Computed values

Q: What does r2SCAN+D3(BJ) give for monoclinic ordered Sn0.5Ge0.5Sb2Te4 in Pm?
A: The lattice constant a is 7.417 Å, the lattice constant b is 4.284 Å and the lattice constant c is 14.32 Å.

Task: estimate the r2SCAN result for the point defect Cl_{Se} in cubic NaAg3TiSe4 in P-43m (1 in 16).
Answer: lattice constant a 6.260 Å, mean distance from the doped site to its 5 nearest neighbours 2.876 Å and change in volume per atom 0.969 %

Q: What does PBEsol give for the point defect Gd_{La} (13-fold site) in tetragonal La3Zn2 in I4/mmm (1 in 15)?
A: The lattice constant a is 3.733 Å, the lattice constant c is 19.08 Å, the mean distance from the doped site to its 13 nearest neighbours is 3.479 Å and the change in volume per atom is -0.328 %.

Task: estimate the r2SCAN+rVV10 result for trigonal NbSnS2Se2 in P-3m1.
Answer: lattice constant a 3.586 Å and lattice constant c 12.13 Å

Task: estimate the r2SCAN result for the point defect Sb_{Ge} in tetragonal GaGe2Bi in I-42d (1 in 16).
Answer: lattice constant a 6.068 Å, lattice constant c 12.17 Å, mean distance from the doped site to its 4 nearest neighbours 2.808 Å and change in volume per atom 1.903 %

Task: estimate the r2SCAN result for the point defect Zr_{Hf} in cubic HfMn4In in F-43m (1 in 4).
Answer: lattice constant a 7.429 Å, mean distance from the doped site to its 16 nearest neighbours 3.123 Å and change in volume per atom 0.543 %

Task: estimate the r2SCAN+D3(BJ) result for the point defect Br_{S} (next to 1 Pt and 2 Sn) in monoclinic Sn2PtS6 in C2/m (1 in 18).
Answer: lattice constant a 13.28 Å, lattice constant b 3.633 Å, lattice constant c 8.480 Å, mean distance from the doped site to its 3 nearest neighbours 2.800 Å and change in volume per atom 2.086 %

Q: What does HSE06 give for monoclinic NaP4N7 in C2/c?
A: The lattice constant a is 12.34 Å, the lattice constant b is 8.535 Å and the lattice constant c is 5.142 Å.

Q: What does r2SCAN give for orthorhombic hafnium germanate (HfGeO4) in Cmmm?
A: The lattice constant a is 6.486 Å, the lattice constant b is 6.624 Å, the lattice constant c is 3.044 Å, the density is 8.001 g/cm³, the mean distance to the nearest neighbour is 1.932 Å and the shortest distance between two atoms is 1.883 Å.

Task: estimate the r2SCAN result for Pb substituting for Bi in a sheet of MgZnBi (1 in 8).
Answer: lattice constant a 4.705 Å, height between the outermost atoms 4.871 Å, mean distance from the doped site to its 7 nearest neighbours 3.075 Å and change in area per atom -1.586 %

Task: estimate the r2SCAN result for Mg3YZn3 in P63/m.
Answer: lattice constant a 8.427 Å and lattice constant c 4.550 Å

Q: What does r2SCAN give for cubic AuCu4Sn in F-43m?
A: The lattice constant a is 6.974 Å.